First-principles data

Crystal & Case & Functional & Remark & Result \\
\hline
amorphous MoO3 with 4.1 OH per nm² (a model of molybdenum's native oxide) & reaction O-H* + Ru(tmm)(CO)3 → O-Ru(CO)3(tmm·H)* (Ru(tmm)(CO)3 = tricarbonyl(trimethylenemethane)ruthenium) at a full inhibitor layer of 3-hexyne (bound by hexyne + H* → C6H11*; 2.7 per nm²), 1.46 nm² cell & r2SCAN+rVV10 & not checked against measurements; one patch of a glass that a learned potential made & energy of the adsorbed products relative to the separated reactants 0.35 eV \\
gas-phase reaction between MoO$_{2}$F$_{2}$ and HI yielding the addition product MoO(OH)F$_{2}$I & - & PW6B95-D3(BJ)//ωB97X-D3(BJ) & not checked against measurements & molar reaction enthalpy Δ$_{r}$H at T = 298 K -25.4 kJ/mol \\
amorphous SiO$_{2}$ with 4.1 OH/nm² & reaction [C6H4N3]* + RuO4 → [C6H4N3]O2RuO2* at a full inhibitor layer of benzotriazole (bound by benzotriazole + OH* → C6H4N3* + H2O; 2.1 per nm²), less one molecule per cell,, 1.45 nm² supercell, gas pressure 10 Pa & transition-state theory on HSE06-D3(BJ)//r2SCAN+rVV10 & not checked against measurements; a higher saddle may lie on the way; an unconfirmed saddle; one patch of a glass that a learned potential made; the reference layer relaxed to a lower form; the slab has a lower form; with estimated vibrations & activation energy of the reaction from the adsorbed state, from the local Arrhenius slope at 250 °C 0.71 eV; log10 of the forward rate constant from the adsorbed state (s⁻¹) at 250 °C 5.2; log10(k_−1/s⁻¹) for the reverse step at 250 °C -5.2; log10(r$_{fwd}$ / s⁻¹) per site at 250 °C, reverse reaction neglected -1.9 \\
4H-SiC & substitutional P impurity at the Si site paired with a C interstitial, 4H polytype, charge 0, Cs symmetry, local vibrational mode: the highest of 4, mainly a stretch of C-C & PBEsol at r2SCAN's lattice & - & ω$_{harm}$ 1451 cm-1 \\